DFT results

formula; space group; theory; result
RuZn8; No. 139; r2SCAN; "mean Ru Bader volume 17.7 Å^3; mean Zn Bader volume 13.3 Å^3"
LaNiPoO6; C2; r2SCAN+U shifted to the HSE06 gap; "calculated blueshift of the absorption onset from the bandgap 0.12 eV; absorption threshold for vertical transitions at α = 10 μm⁻¹ 2.91 eV; absorption coefficient at 589 nm from direct transitions 0.00 per μm; ideal PCE at 0.5 μm absorber thickness (direct transitions only) 7.2 %"
Mg3Zn2Ga; No. 123; r2SCAN; "reflectance trough wavelength 520 nm; reflectivity at the dip wavelength 70 %"
LaAu2In; No. 194; r2SCAN; "minimum gold–indium bond distance d_min 2.93 Å; minimum lanthanum–gold bond distance d_min 3.17 Å"
Pt6CuSn; Fm-3m; r2SCAN; enthalpy of formation -0.24 eV/atom
Y2CuN; Cmcm; r2SCAN; enthalpy of formation -0.99 eV/atom
Y2Au2Al3; No. 12; r2SCAN; single-crystal elastic constant C46 -4.1 GPa
K2BiWO4(PO4); No. 73; r2SCAN; "potassium electric field gradient (V_zz) -2.89 ×10²¹ V/m²; K quadrupolar asymmetry parameter η_Q 0.40; absolute value of eQV_zz/h at the potassium nucleus 4.22 MHz; frequency of the uppermost K NQR line 2.16 MHz; bismuth electric field gradient (V_zz) 4.54 ×10²¹ V/m²; Bi quadrupolar asymmetry parameter η_Q 0.04"